{"compound": "ordered Ge0.75Si0.25", "space_group": "No. 12", "system": "uniaxial strain ε = +0.5% along [100]", "method": "GFN1-xTB (tight binding)", "calculated band gap [eV]": 0.0}
{"compound": "ordered Zr0.5Ti0.5Se2", "space_group": "No. 10", "system": "ε_biax = -3% in the (001) plane", "method": "r2SCAN+D3(BJ)", "calculated band gap [eV]": 0.0}
{"compound": "magnesium lanthanum tin oxide (MgLa2SnO6)", "space_group": "No. 148", "method": "AM05+SOC", "calculated band gap [eV]": 4.2}
{"compound": "TaSe5", "space_group": "Cmcm", "system": "+0.5% biaxial strain in the (100) plane", "method": "HSEsol", "calculated band gap [eV]": 0.0}
{"compound": "Ti2CoPtSi2", "space_group": "R3m", "system": "on the lattice of Ti2CoNiSi2", "method": "PBEsol+SOC", "calculated band gap [eV]": 0.0}
{"compound": "ScHfCoNi intermetallic", "space_group": "No. 216", "system": "applied [001]–[110] shear of +3.38%", "method": "PBEsol", "calculated band gap [eV]": 0.0}
{"compound": "zinc mercury vanadium oxide (ZnHgV2O7)", "space_group": "No. 12", "system": "C2 atomic arrangement with 67% mixed pairs", "method": "PBEsol", "calculated band gap [eV]": 1.6}
{"compound": "Mn2Co3Sn intermetallic", "space_group": "No. 164", "method": "PBEsol", "calculated band gap [eV]": 0.0}
{"compound": "C23H12F3NO6S4", "space_group": "No. 2", "method": "rVV10", "calculated band gap [eV]": 0.9}
{"compound": "C4OS5", "space_group": "No. 7", "system": "at 2 gigapascals", "method": "rVV10", "calculated band gap [eV]": 1.4}
{"compound": "ordered Zn0.5Mg0.5Se", "space_group": "No. 26", "method": "GW (G0W0@r2SCAN)", "calculated band gap [eV]": 3.4}
{"compound": "ordered MoIn0.5Ga0.5O4", "space_group": "No. 44", "system": "at 2.5 gigapascals", "method": "PBEsol+DMFT", "calculated band gap [eV]": 0.0}
{"compound": "Ta5Mn intermetallic", "space_group": "No. 65", "system": "ε_biax = -1.5% in the (001) plane", "method": "SCAN+rVV10", "calculated band gap [eV]": 0.0}
{"compound": "ordered Rb0.5Li0.5HBrCl", "space_group": "No. 5", "system": "C2 atomic arrangement with 22% mixed pairs", "method": "HSE06", "calculated band gap [eV]": 5.8}
{"compound": "Ag2CrGaO4", "space_group": "C2/m", "method": "HSE06", "calculated band gap [eV]": 2.5}
{"compound": "lutetium gallium chloride (LuGaCl6)", "space_group": "No. 5", "system": "at the lattice parameters of InGaCl6", "method": "DD-r2SCANH", "calculated band gap [eV]": 6.7}